| Crystal | Symmetry | System | Method | Result |
|---|---|---|---|---|
| CAsON$_{2}$S$_{2}$F$_{5}$ | P2$_{1}$/c | - | r2SCAN+rVV10 | calculated minimum direct band gap 3.00 eV |
| CrCoIr$_{2}$ | Pmm2 | - | DFT-r2SCAN | atomic volume 13.0 A^3/atom |
| NdNiSn | Pnma | (210) surface, no spin | DFT-r2SCAN | E$_{vac}$ − E$_{F}$ 3.46 eV |
| AgCuI$_{2}$ | I$\bar{4}$2d | (103) surface | r2SCAN+rVV10 | surface energy σ 0.26 J/m² |
| beta-Ga2O3 | C2/m | - | derived from G0W0@HSE06 | G0W0 correction to the HSE06 band gap 1.23 eV |
| Sr$_{4}$Hf$_{3}$O$_{10}$ | I4/mmm | - | DFT-HSE06 | B (HSE06) 152.1 GPa; shear modulus calculated with the HSE06 hybrid functional 91 GPa; modulus of elasticity (HSE06) 227 GPa |
| Na$_{2}$ZnSi$_{2}$O$_{6}$ | Fdd2 | - | DFT-r2SCAN | K$_{0}$ 62 GPa |
| Os$_{2}$Ge$_{3}$ | P$\bar{4}$c2 | - | DFT-HSE06 | net magnetization 0.00 μB per atom |
| MgAl | I4$_{1}$/amd | - | DFT-r2SCAN | calculated density 2.25 g/cm3; ΔE vs. competing phases 49 meV atom⁻¹; E$_{coh}$ per atom 2.62 eV/atom; total DOS at the Fermi energy 0.39 per eV per atom |
| Ba$_{2}$CdRuO$_{6}$ | Fm$\bar{3}$m | - | DFT-r2SCAN | G-modulus 52 GPa; Young's modulus 139 GPa |
| Sr$_{2}$ZnP$_{2}$ | I4/mmm | - | DFT-r2SCAN | E$_{f}$ -1.04 eV/atom |
| TaMnCo$_{4}$ | F$\bar{4}$3m | (111) surface | DFT-r2SCAN | surface energy σ 2.71 J/m² |
| Ca$_{2}$MgO$_{3}$ | P$\bar{3}$m1 | - | AFQMC on cohesion (against r2SCAN) | ΔE$_{coh}$ (AFQMC − DFT) -0.15 eV/atom |
| Sr$_{2}$(CN$_{2}$)F$_{2}$ | P$\bar{3}$m1 | - | DFT-r2SCAN | atomic volume 16.8 A^3/atom |
| lithium trichlorostannate | R3c | - | DFT-HSE06 | calculated minimum direct band gap 4.74 eV; calculated band gap with SOC 4.66 eV |
| ZrMnSi$_{2}$ | Immm | (001) surface | DFT-r2SCAN | surface energy σ 1.98 J/m² |